Simulation summary

When gamma-Sn3N4 (at the r²SCAN equilibrium geometry) is calculated with r²SCANh, the computed smallest direct gap is 1.57 eV. Experimentally, it has a band gap of 1.55 eV (γ, spinel).

When NaH [Fm-3m] is calculated with HSEsol, the computed electronic band gap is 4.72 eV.